DFT results

crystal; symmetry; theory; result
Nb₂Cs₃I₉; P6₃/mmc; r²SCAN+rVV10; "principal EFG component Vzz at the Nb site -9.70 ×10²¹ V/m²; EFG asymmetry (Nb) 0.02; size of the Nb NMR quadrupolar coupling CQ 75.0 MHz; position of the highest-frequency peak in the niobium NQR spectrum 12.5 MHz"
MnNa₄O₄; P1̄; r²SCAN+U; "principal EFG component Vzz at the Mn site 5.07 ×10²¹ V/m²; EFG asymmetry (Mn) 0.95; size of the Mn NMR quadrupolar coupling CQ 40.4 MHz; position of the highest-frequency peak in the manganese NQR spectrum 10.8 MHz"
LaTe₃; Cmcm; r²SCAN+rVV10; "principal EFG component Vzz at the La site 2.40 ×10²¹ V/m²; EFG asymmetry (La) 0.03; size of the La NMR quadrupolar coupling CQ 12.0 MHz; position of the highest-frequency peak in the lanthanum NQR spectrum 2.56 MHz"
Mo₄ErNa₅O₁₆; I4₁/a; r2SCAN; "principal EFG component Vzz at the Mo site -7.31 ×10²¹ V/m²; EFG asymmetry (Mo) 0.16; size of the Mo NMR quadrupolar coupling CQ 3.89 MHz; position of the highest-frequency peak in the molybdenum NQR spectrum 1.16 MHz"